tetragonal Y2Ni5Si2 (space group P4/mmm); HSE06 hybrid DFT; bulk modulus B 131 GPa